We ran PET-OMat-S (machine-learned potential) on orthorhombic InGe₂Te₃ in Immm, no. 71 (biaxially strained by +3% in the (001) plane) and found that its volume is 29.5 Å³/atom.